DFT results

Compound, Symmetry, Theory, Result
CuInSn4, C2/c, r2SCAN, average QTAIM atomic volume of Cu 14.5 Å3; average QTAIM atomic volume of In 25.9 Å3; average QTAIM atomic volume of Sn 27.1 Å3
K2ZnBr4, P21/m, r2SCAN+rVV10, average QTAIM atomic volume of K 22.0 Å3; average QTAIM atomic volume of Zn 13.4 Å3; average QTAIM atomic volume of Br 41.4 Å3
Y2VMoSi2C, Cm, r2SCAN, average QTAIM atomic volume of Y 15.0 Å3; average QTAIM atomic volume of V 11.5 Å3; average QTAIM atomic volume of Mo 18.3 Å3; average QTAIM atomic volume of Si 22.6 Å3; average QTAIM atomic volume of C 15.3 Å3
CuMnVO4, Cmcm, r2SCAN+U, average QTAIM atomic volume of Cu 12.1 Å3; average QTAIM atomic volume of Mn 9.6 Å3; average QTAIM atomic volume of V 7.5 Å3; average QTAIM atomic volume of O 12.9 Å3
SrNi2Rh, R3m, r2SCAN, average QTAIM atomic volume of Sr 20.6 Å3; average QTAIM atomic volume of Ni 17.6 Å3; average QTAIM atomic volume of Rh 23.2 Å3
HfCoRhAl, F-43m, r2SCAN, average QTAIM atomic volume of Hf 12.4 Å3; average QTAIM atomic volume of Co 15.7 Å3; average QTAIM atomic volume of Rh 22.7 Å3; average QTAIM atomic volume of Al 7.9 Å3
Ag6TcF12, R-3, r2SCAN, average QTAIM atomic volume of Ag 18.4 Å3; average QTAIM atomic volume of Tc 10.4 Å3; average QTAIM atomic volume of F 13.7 Å3
SrPdP2, Cmcm, r2SCAN, average QTAIM atomic volume of Sr 17.9 Å3; average QTAIM atomic volume of Pd 18.3 Å3; average QTAIM atomic volume of P 21.2 Å3